DFT results

LiAg in #123 | LDA (remark: doubtful: the cell and its end members may not have kept one structure) | mixing energy relative to Li and Ag in the Fm3̄m structure -228.6 meV/atom